Computed values

Q: What does DFT-PBEsol give for C2 Ge1 Si3 (No. 119)?
A: The density of states within about 0.2 eV of the Fermi level is 0.198 states/eV per atom.

Task: estimate the DFT-PBE result for substitutional arsenic on the aluminum site in CsCl-type ruthenium monoaluminide (1 of 16 replaced) (remark: doubtful: it includes the strain energy of another functional's geometry).
Answer: substitution energy 0.54 eV

Task: estimate the DFT-PBE result for a B2 ScCu(110) slab (No. 221) (18.5 Å thin film).
Answer: surface energy 1.26 J/m2

Task: estimate the DFT (LDA) result for O4 Si1 W1 (No. 65) (remark: doubtful: it includes the strain energy of another functional's geometry).
Answer: formation energy -2.66 eV/atom

Task: estimate the DFT-PBE result for Si4GeC (Pm) (remark: doubtful).
Answer: density of states within about 0.4 eV of the Fermi level 0.180 states/eV per atom

Task: estimate the TPSS result for Br4 Cl2 Cs1 Rb1 Sn1 (No. 119) (remark: doubtful: it includes the strain energy of another functional's geometry).
Answer: energy of mixing from CsRbSnBr6 and CsRbSnCl6 in the F-43m structure 2.925 meV/atom

Task: estimate the B3LYP result for As3 Ga2 In4 P3 (No. 8).
Answer: calculated band gap 1.03 eV

Q: What does PBEsol+U give for Mn2SSe (R-3m)?
A: The largest spin moment on one atom is 4.420 μB.